Calculations on Ca on Al's site next to a vacancy of O in α-Al2O3 (space group R-3c) (charge +2, spin 1/2, about C1 symmetry, nucleus: Ca with 8 O at 2.10 to 2.79 Å, part of the defect, 2.78 Å from the atom with the most spin) with hybrid DFT (HSE06) (remark: the isotropic part lacks core polarization) yield an isotropic ⁴³Ca hyperfine coupling a of 2.33 MHz and an anisotropic ⁴³Ca hyperfine constant b (A∥ = a + 2b) of -0.23 MHz. With DD-PBE0 on HSE06 geometries, we obtain for the calcium-lithium pair (Ca_Al–Li_Al) in AlN (aluminum nitride) (charge 0, spin 1/2, about C1 symmetry, nucleus: Ca with 5 N at 2.21 to 2.89 Å, part of the defect, 2.48 Å from the atom with the most spin) (remark: the isotropic part lacks core polarization) an isotropic ⁴³Ca hyperfine coupling a of -5.14 MHz and an anisotropic ⁴³Ca hyperfine constant b (A∥ = a + 2b) of -1.50 MHz. Calculations on the calcium-silicon pair (Ca_Ga–Si_Ga) in GaN (gallium nitride) (charge +1, spin 1/2, about C1 symmetry, nucleus: Ca with 4 N at 2.20 to 2.26 Å, part of the defect, 2.26 Å from the atom with the most spin) with DD-PBE0 on HSE06 geometries (remark: the isotropic part lacks core polarization) yield an isotropic ⁴³Ca hyperfine coupling a of -10.6 MHz and an anisotropic ⁴³Ca hyperfine constant b (A∥ = a + 2b) of -6.72 MHz.